Calculated properties

- Ti(HCl)(NH2)Cl2 on N/Ti-terminated TiN(100): rev-vdW-DF2 shortest bond from adsorbate Ti to surface N 1.94 Å, shortest bond from adsorbate Ti to surface Ti 2.89 Å, shortest bond from adsorbate Cl to surface Ti 2.59 Å, shortest bond from adsorbate N to surface Ti 2.19 Å, longest Ti-Cl bond length within the adsorbate 2.66 Å, Cl-H bond length within the adsorbate 1.39 Å